Simulation summary

As2SSe2 (space group R-3m, rhombohedral), neutral As on the S site (As_S), 35-atom supercell, elemental reference states
functional: PET-OMat-S+D3(BJ) (machine-learned potential)
defect formation enthalpy ΔHf: 1.11 eV

RuNi3Cu2 (space group P3m1), (11-20) surface, 3.8 Å film
functional: PBEsol
vacuum work function: 4.54 eV

RbSr2TaO5 (space group Immm), (010) surface, 12.5 Å film
functional: PBEsol
VBM depth below vacuum: 4.91 eV

Hg2AlGa3Se4 (space group Cm)
functional: PBEsol
polycrystalline longitudinal elastic wave velocity vl: 2.350 km s⁻¹
transverse acoustic velocity vT in polycrystalline form: 1.282 km s⁻¹
Debye characteristic temperature from elastic data: 142.8 K